First-principles data

Calculations on Mn3PtN antiperovskite with r2SCAN yield a reaction energy ΔE_rxn for loss of manganese as a solid of 0.61 eV per Mn atom.